DFT results

DFT-r2SCAN run on Hf3TiO8 (space group P-1) finished: B0 = 194 GPa
DFT-r2SCAN run on ThSc11N12 (space group P4/mmm) finished: B0 = 201 GPa
DFT-r2SCAN run on InCuBaS3 (space group Cmcm) finished: B0 = 58 GPa
DFT-r2SCAN run on Zn9Ir15Co8 (space group P3m1) finished: B0 = 246 GPa
DFT-PBEsol run on Mg3HfPd4Cd2 (space group C2/m) finished: B0 = 97 GPa
DFT-r2SCAN run on Ga4NiN5 (space group P-4m2) finished: B0 = 195 GPa
DFT-r2SCAN run on GaPd3Sc2 (space group P-3m1) finished: B0 = 132 GPa
DFT-PBEsol run on BaB3P5 (space group P-42_1m) finished: B0 = 80 GPa